formula & case & method & remark & result \\
\hline
amorphous InGaZnO4 of low density (4.75 g/cm³) & O atom (neighbours Zn at 2.08 Å (which has 4 O), In at 2.18 Å (6 O), In at 2.19 Å (5 O), In at 2.27 Å (5 O)), defect-free, quenched sample 3, 1 eV broadening, energy scale calibrated to ZnO's measured peak & LAK with a full core hole on r2SCAN geometries & not checked against measurements; a learned potential made the glass & oxygen K-edge photoabsorption cross section at peak 1 of 2 1.15 Mb; O K-edge XAS peak cross-section (peak 2 of 2) 0.65 Mb \\
the reaction Mo(C6H6)2(g) + 4 SiHCl3(g) → MoSi2(s) + 2 C6H6(g) + 2 SiCl4(g) + 4 HCl(g) & - & ωB97M(2) with measured sublimation enthalpies and rev-vdW-DF2's formation energy of the solid & the same calculation in ωB97M-V missed its lab check & enthalpy of reaction at 298 K 0.21 eV \\